Computed values

Calculations on tetragonal cesium monoantimonide in P4₁, No. 76 with HSEsol yield a calculated minimum vertical gap between the valence and conduction bands of 1.27 eV and a crystallographic density D_x of 4.12 g/cc. Measurements on CsSb (P212121) find a band gap of 0.8 eV and a density of 4.58 g/cm³ (X-ray).
With r2SCAN, we obtain for rhombohedral calcium molybdenum arsenide Ca₃MoAs₃ in R3̄, No. 148 an E_form of -1.0 eV/atom.
With r2SCAN, we obtain for rhombohedral sodium nickel telluride NaNi₂Te₃ in R3̄m, No. 166 an E_form of -0.3 eV/atom.
With r2SCAN, we obtain for trigonal intermetallic NaInSn in P3₁12, No. 151 (NSP calculation) a volume of 28 Å3/atom.